Within HSE06 on r²SCAN geometries, cubic SiC (3C, F-43m) with 3.12% of the carbon atoms replaced by phosphorus (1.5×10²¹ cm⁻³) (periodic dopants in charge state q = 0, undoped lattice parameters from r2SCAN, w/o SOC) (remark: not checked against measurements) is found to have a number of free electrons per dopant atom of 1 and a calculated band gap E_g of the undoped host of 2.223 eV.

Within transition-state theory on RPBE//r²SCAN+rVV10, the ligand transfer F* + AlCl(CH3)2 → Cl* + AlF(CH3)2, which hands Cl to a top Al atom (originally bonded to 4 F and 2 O) on amorphous AlOF (a-AlOF) (cell area 1.39 nm²) (remark: r2SCAN+rVV10 missed its lab check on barriers; a higher saddle may lie on the way; a lower path may exist; one site of one small amorphous model; the barrier may be largely the molecule's release from another site; the products lie above the transition state; the starting site has a lower form) is found to have a log10(rate/s⁻¹) per free site, from the gas at 1 Torr and 250 °C of -16.8, a log10(rate/s⁻¹) per free site, from the gas at 1 Torr and 350 °C of -14.3, a log10 of the first-order rate constant in s⁻¹ for reaction of the adsorbed reactant at 150 °C of -11.5, a log10 of the first-order rate constant in s⁻¹ for reaction of the adsorbed reactant at 250 °C of -6.9 and a log10 of the first-order rate constant in s⁻¹ for reaction of the adsorbed reactant at 350 °C of -3.9.

Within ωB97M-V//ωB97X-D3(BJ), the gas-phase reaction MoOCl4 + Si(OH)(OSiH3)3 → Mo(OSi(OSiH3)3)(OH)Cl4 (second reactant: a molecular model of a lone silanol; surface modeled: silica) (remark: not checked against measurements) is found to have a Δ_rH(298 K) of 27.7 kJ/mol, a Gibbs free energy of reaction at 100 °C and 1 bar of 106.5 kJ/mol, a Gibbs free energy of reaction at 200 °C and 1 bar of 127.9 kJ/mol, a Gibbs free energy of reaction at 300 °C and 1 bar of 149.0 kJ/mol and a Gibbs free energy of reaction at 400 °C and 1 bar of 169.9 kJ/mol.

the H-transfer step from adsorbed HN(CH3)2 to the Ni(111) surface, HN(CH3)2* → CH3NHCH2* + H* was studied in r²SCAN+rVV10//rev-vdW-DF2 (remark: the same calculation in rev-vdW-DF2 missed its lab check), where its activation energy (E_a) relative to the adsorbed reactant state equals 0.87 eV and its apparent activation energy relative to the gas-phase reactant equals -0.45 eV.

A surface Mo atom (bonded to 10 Mo, and to C and Al of the adsorbate; 0.1 Å above the adsorbate-free surface's top heavy atom) beside reacted AlEt3 (split into C4H10Al (on Mo) and C2H5 (on Mo)) on clean Mo(110) surface (adsorbed at an areal density of 0.89/nm²) was studied in r²SCAN+rVV10 (remark: other products may be lower), where its shortest Mo–Mo bond length equals 2.65 Å, its longest Mo-Mo bond distance equals 3.22 Å, its distance from surface Mo to the bonded C atom of the adsorbate equals 2.49 Å and its distance from surface Mo to the bonded Al atom of the adsorbate equals 2.64 Å.

Within ωB97M-V//ωB97X-D3(BJ), the gas-phase dissociative ionization e⁻ + YCl2(NHMe) → YCl(NHMe) + Cl⁺ + 2 e⁻ (remark: not checked against measurements) is found to have a thermochemical onset at 0 K of 18.45 eV.

Ca on Ga's site in ZnInGaO4 (space group R3m) (ordered model, charge -1, no free-carrier scattering, 1e20 defects/cm³, averaged over directions) was studied in HSE06 (partly with r²SCAN force constants) + T-matrix and Boltzmann transport (remark: the same calculation in r2SCAN missed its lab check on dopants that give free carriers; the real, disordered material conducts heat much less well), where its lattice thermal conductivity κ_L at room temperature in the mass-only approximation for defect scattering equals 25.1 W m-1 K-1.

One Kr atom in hydrogenated amorphous silicon carbon nitride (SiCN:H) with 21 at.% H (model composition Si46N32C26H28) (at the bottleneck window of one cell, a ring made up of 6 Si, 3 C and 3 N, centered 1.18 Å from the nearest atom of the guest-free glass, shortest contact r(Kr···H) = 2.02 Å) was studied in r²SCAN+rVV10 (remark: the glass is a bond-switching model), where its length of the activated jump equals 3.9 Å, its net displacement of the most displaced host atom in the barrier-crossing event equals 2.7 Å, its migration energy E_m for that individual jump from its shallower side, computed with coarser settings equals 1.95 eV and its E_m of that single hop from its lower-energy site (coarser settings) equals 2.94 eV.